DFT results

According to PBE0, tetragonal La<sub>8</sub>As<sub>4</sub>Sb<sub>3</sub>P (space group No. 139) (+3% uniaxial strain along [001]) has a computed minimum direct energy gap of 0.426 eV.
According to BEEF-vdW, rhombohedral CuRhF<sub>6</sub> (space group No. 148) has a total magnetic moment per atom of 0.25 μB/atom.
According to SevenNet-l3i5 (machine-learned potential), Ge7S2SeTe4 (space group R3m) (+1.6% biaxial strain in the (0001) plane) has a mean atomic volume of 25.8 Å³ per atom.
At the r²SCAN level, orthorhombic Cd<sub>3</sub>MgS<sub>2</sub>Se<sub>2</sub> (space group No. 65) shows a mean atomic volume of 21.2 Å³ per atom.
According to r²SCAN, BaYCu2Ga2 (space group P-3m1) (+2.4% uniaxial strain along [1-100], other dimensions held) has a DOS within ~0.2 eV of E<sub>F</sub> of 0.611 states/eV per atom, a ΔE vs. the undeformed cell of 3.920 meV atom⁻¹ and a uniaxial stress (+ tensile, − compressive) of 2.349 GPa.
At the PBEsol+SOC level, cubic Mn<sub>2</sub>CoSi (space group No. 216) (remark: doubtful) shows a DOS within ~0.2 eV of E<sub>F</sub> of 0.820 states/eV per atom, a highest spin magnetic moment among all atomic sites of 2.907 μB and a maximum absolute local orbital moment of 0.038 μB.
According to r²SCAN, orthorhombic ScPb<sub>2</sub>NbO<sub>6</sub> (space group No. 38) has a mean atomic volume of 14.0 Å³ per atom.
According to GGA-PBEsol, tetragonal Zr<sub>8</sub>In<sub>4</sub>Cd<sub>3</sub>Ga (space group No. 139) has a mean atomic volume of 20.6 Å³ per atom.